Simulation summary

## Tl2HfO3 (space group P21)
r2SCAN+rVV10 results
E_f: -2.14 eV atom⁻¹

## ZnTi2O4 (space group P41212)
r²SCAN results
E_f: -2.74 eV atom⁻¹

## NaCa3IrO6 (space group R-3c)
r²SCAN results
E_f: -2.35 eV atom⁻¹

## TiTa11WSi3B14 (space group Pmmn)
r²SCAN results
E_f: -0.78 eV atom⁻¹

## Sc-V-Re compound Sc2VRe3 (space group R-3m), no spin
r²SCAN results
E_f: -0.35 eV atom⁻¹

## KXe34F (space group P-6m2)
rev-vdW-DF2 results
E_f: -0.19 eV atom⁻¹

## GeSe (space group R-3m)
r2SCAN+D4 results
E_f: -0.24 eV atom⁻¹
experiment: GeSe (Pnma): formation enthalpy = -50.3 kJ/mol (298.15 K)

## Ba2Cd(PO4)2 (space group R-3m)
r²SCAN results
E_f: -2.71 eV atom⁻¹

## Ba24(BO3)8P7F (space group Cm)
r²SCAN results
E_f: -2.53 eV atom⁻¹

## NiAs-type PtBi (space group P63/mmc)
r²SCAN results
E_f: -0.28 eV atom⁻¹

## CaAl2Te2S2 (space group R-3m)
r²SCAN results
E_f: -1.29 eV atom⁻¹

## CrUO6 (chromium uranium oxide) (space group C2/m)
r2SCAN+rVV10 results
E_f: -2.48 eV atom⁻¹

## AuHf30SbC15TeBr28 (space group Cm)
r²SCAN results
E_f: -1.29 eV atom⁻¹

## Y2Th2UO10 (space group R-3m)
r²SCAN results
E_f: -3.90 eV atom⁻¹

## U2GeSe (space group C2/c)
r2SCAN+D4 results
E_f: -0.99 eV atom⁻¹

## LiMgScTeO6 (space group R3)
r²SCAN results
E_f: -2.39 eV atom⁻¹

## Sr2EuBiO6 (space group P21/c)
r²SCAN results
E_f: -2.48 eV atom⁻¹

## TiO2 (titanium oxide) (space group P321)
r²SCAN results
E_f: -3.29 eV atom⁻¹
experiment: TiO2 (phase not stated): formation enthalpy = -944.7 kJ/mol (298 K)

## LaRh2Si (lanthanum rhodium silicide) (space group Cmcm)
r²SCAN results
E_f: -1.07 eV atom⁻¹

## Ni3SbAs (space group P-6m2)
r²SCAN results
E_f: -0.17 eV atom⁻¹

## AgIn8GaAl6O24 (space group P3m1)
r2SCANh results
E_f: -2.25 eV atom⁻¹

## Li2Mo3Se4 (space group P1)
r²SCAN results
E_f: -0.90 eV atom⁻¹

## CaP2O6 (space group C2/c)
r2SCAN+rVV10 results
E_f: -2.74 eV atom⁻¹
experiment: CaP2O6 (amorphous): formation enthalpy = -587 kcal/mol (298 K)

## Mg2Hg2OF6 (space group Fd-3m)
r²SCAN results
E_f: -2.65 eV atom⁻¹